First-principles data

Experimentally, V2N (P-31m) has a formation enthalpy of -264.5 kJ/mol (298 K). HSE06 predicts that beta-divanadium nitride has a formation energy from the elements of -1.09 eV/atom.
r²SCAN predicts that L12 Ag3In (+3.6% shear strain between [110] and [001]) (remark: doubtful) has a total energy per atom referenced to zero strain of 0.874 meV atom⁻¹.
rVV10 predicts that ThOHI [R-3m, No. 166] has a minimum optical phonon frequency ω_min at the Γ point (imaginary modes negative) of 47.64 cm^-1.
r²SCAN gives ordered MgS0.5Te0.5 [P3m1, No. 156] a minimum optical phonon frequency ω_min at the Γ point (imaginary modes negative) of 26.56 cm^-1.
GGA-PBEsol gives cubic Laves phase NbCr2 (+1.5% biaxial strain in the (001) plane, other dimensions held) a near-Fermi-level density of states (DOS, window half-width ≈ 0.2 eV) of 1.178 states/eV per atom, a total energy per atom referenced to zero strain of 9.731 meV atom⁻¹ and an average of the two in-plane principal stresses (tension taken as positive) of 7.431 GPa.
r²SCAN gives elpasolite Rb2NaInF6 a mean atomic volume of 16.2 Å³/atom.
Experimentally, unstrained Sn (α (gray tin), Fd-3m) has a band gap of 0.0 eV (zero-gap). HSE06 predicts that α-tin [Fd-3m, No. 227] (+4.5% biaxial strain in the (001) plane) (remark: doubtful) has a calculated minimum direct band gap of 0.600 eV.
r²SCAN predicts that MgAl2SnO6 (magnesium aluminum tin oxide) [R3, No. 146] (+1% biaxial strain in the (0001) plane) (remark: without LO-TO splitting) has a highest optical phonon frequency at Γ of 699 cm^-1.
SG4 gives CoSi (cobalt monosilicide) [Pnma, No. 62] (+2.4% biaxial strain in the (001) plane, other dimensions held) a calculated energy gap of 0.00 eV.
r²SCAN gives LaAgSi (lanthanum silver silicide) [I41md, No. 109] (remark: without LO-TO splitting) a highest optical phonon frequency at Γ of 288 cm^-1.
LDA gives Mg2ZnCu2O5 [Imm2] a mean atomic volume of 11.4 Å³/atom.
HSE06 predicts that intermetallic SrPdZn2In [Imm2, No. 44] has a formation energy from the elements of -0.46 eV/atom.
PET-OMat-S (machine-learned potential) predicts that ZrAg2In [P2/m] has a minimum optical phonon frequency ω_min at the Γ point (imaginary modes negative) of 34.58 cm^-1.
r²SCAN+D3(BJ) predicts that Ba2IrNi [R3m] (remark: without LO-TO splitting) has a highest optical phonon frequency at Γ of 225 cm^-1.
HSE06 gives LiTlS [P3m1] (+2.25% shear strain between [0001] and [1-100]) a calculated energy gap of 1.90 eV.
MACE-MPA-0 (machine-learned potential) gives HfTi2C3 (hafnium titanium carbide) [P3m1, No. 156] (remark: doubtful; without LO-TO splitting) a highest optical phonon frequency at Γ of 648 cm^-1.
r²SCAN gives monoclinic Ba2BiTaO6 (-1% uniaxial strain along [001]) (remark: without LO-TO splitting) a highest optical phonon frequency at Γ of 779 cm^-1.
r²SCAN predicts that HfNbC2 (hafnium niobium carbide) [R3m, No. 160] (on the lattice of TiNbC2) (remark: without LO-TO splitting) has a highest optical phonon frequency at Γ of 781 cm^-1.
HSE06 predicts that MgBi4O8 (magnesium bismuth oxide) [P-1, No. 2] (-1% biaxial strain in the (001) plane) has a calculated minimum direct band gap of 2.159 eV, a total energy per atom referenced to zero strain of 1.688 meV atom⁻¹ and an average of the two in-plane principal stresses (tension taken as positive) of -1.782 GPa.
PET-OMAD-S (machine-learned potential) gives intermetallic HfIrCuSn [I-4m2, No. 119] a minimum optical phonon frequency ω_min at the Γ point (imaginary modes negative) of 72.35 cm^-1.
HSE06+D3(BJ) predicts that Cu2SiO3 [Cmc21, No. 36] (-0.8% biaxial strain in the (100) plane) (remark: without LO-TO splitting) has a highest optical phonon frequency at Γ of 1170 cm^-1.
HSE06 predicts that intermetallic Ti5Cu3 [P-4m2, No. 115] (remark: doubtful: it includes the strain energy of another functional's geometry) has a formation energy from the elements of 0.05 eV/atom.
r²SCAN gives KCu3O2 [P2] a mean atomic volume of 15.6 Å³/atom.
As measured, ZnGeN2 (Pna21) has a band gap of 3.4 eV (photoluminescence). HSE06 gives orthorhombic ZnGeN2 [Pna21] a calculated energy gap of 3.29 eV.
GGA-PBEsol gives CoNi2 [I4/mmm] (-0.5% biaxial strain in the (001) plane) (remark: without LO-TO splitting) a highest optical phonon frequency at Γ of 291 cm^-1.
SCAN0 predicts that AgICl6 [Fm-3m, No. 225] has a calculated energy gap of 1.26 eV.
HISS predicts that intermetallic LiCu3 [Pmm2, No. 25] (on the lattice of PdCu3) (remark: doubtful) has a mean carrier speed at the Fermi energy of 9.771 10⁵ m/s.
r²SCAN predicts that Sr3Fe2O5 [Immm] (at 4 GPa) has a net spin moment of 0.71 Bohr magnetons per atom.
r²SCAN predicts that YGa3N4 (yttrium gallium nitride) [Pmm2, No. 25] has a minimum optical phonon frequency ω_min at the Γ point (imaginary modes negative) of 113.3 cm^-1.
TM predicts that Zr4CN [Cmmm, No. 65] (+2% biaxial strain in the (010) plane) has a near-Fermi-level density of states (DOS, window half-width ≈ 0.2 eV) of 0.589 states/eV per atom and an average of the two in-plane principal stresses (tension taken as positive) of 6.782 GPa.
r²SCAN+rVV10 gives Pb3GeSe8 [P2/m, No. 10] a near-Fermi-level density of states (DOS, window half-width ≈ 0.4 eV) of 0.449 states/eV per atom and a frequency of the highest optical mode at Γ in the computed cell of 174.2 cm^-1.
r²SCAN gives LaCuO2 [P63/mmc] (+0.5% biaxial strain in the (0001) plane) a unit-cell edge length a of 3.863 Å, a unit cell dimension c of 11.26 Å, a theoretical density of 5.351 g/cm³, a mean NN distance of 1.965 Å, a smallest first-neighbour distance of oxygen of 1.803 Å and a maximum first-shell O–neighbour separation r_max of 1.803 Å.